compound; symmetry; system; functional; remark; result
HfAs; R3m, #160; Ta on the Hf site (site 2 of 2), 1 in 14; HSE; -; electronic density of states near the Fermi level (within about 0.4 eV) 0.301 states/eV per atom
Hf3PTe3; P2_1/m, #11; (010) surface, 7.6 Å film; r2SCAN+SOC; doubtful: it includes the strain energy of another functional's geometry; surface energy 0.96 J/m2
Rb2Sb2Al2O7; P-3m1, #164; Cl on the O site (5-fold site), 1 in 14; MS-B86bl; doubtful: it includes the strain energy of another functional's geometry; substitution energy E_sub 2.77 eV
BSF; P2_1/m, #11; neutral B vacancy, 24-atom cell; r2SCAN+D3(BJ); -; "M_tot per cell 1 μ_B; maximum spin magnetic moment on a single atom 0.211 μ_B"
MoTiSe4; -; As on the Se site (next to 1 Mo and 2 Ti) in a sheet, 6.25% As; GGA-PBEsol; -; electronic density of states near the Fermi level (within about 0.4 eV) 0.603 states/eV per atom
Rh2B; Pnnm, #58; -; GGA-PBEsol; -; volume 11.7 Å³ per atom
Sc2N; P6_3mc, #186; -; PET-OMAD-S (machine-learned potential); -; volume 15.6 Å³ per atom
HgTl2Se2; P2_1/c, #14; neutral Se vacancy, 30-atom cell, from the pure elements; PET-OMat-S (machine-learned potential); -; ΔE_f 0.84 eV
GaAlS2Se; Cm, #8; -; HSE; -; volume 23.1 Å³ per atom
ruthenium (Ru); R-3m, #166; (11-20) surface, 4.0 Å film; HSE; -; electronic density of states near the Fermi level (within about 0.2 eV) 0.785 states/eV per atom
rhombohedral Bi2Te3; R-3m; S substituting for Te (3-fold site), 1 in 21; r2SCAN+D3(BJ); -; substitution energy E_sub -0.15 eV
MoCs2F6; P-3m1, #164; neutral interstitial H, 27-atom cell, from the pure elements; HSE; doubtful: it includes the strain energy of another functional's geometry; ΔE_f 1.15 eV
ordered Mg0.125Cd0.375Zn0.5O; Pm, #6; Hg on the Cd site (site 3 of 3), 1 in 6; SevenNet-0 (machine-learned potential); -; substitution energy E_sub 1.73 eV
CaMnFeSi2; I-4m2; Al substituting for Fe, 1 in 5; HSE; doubtful: it includes the strain energy of another functional's geometry; substitution energy E_sub -1.74 eV
ordered In0.125Ga0.875Te0.125Se0.875; P3m1, #156; -; r2SCAN+D4; -; "calculated maximum gap around the Fermi energy 0.941 eV; calculated gap between the highest occupied and lowest unoccupied levels 0.941 eV"
delafossite copper indium oxide; -; Be on the In site, 1 in 7; r²SCAN; -; substitution energy E_sub 0.01 eV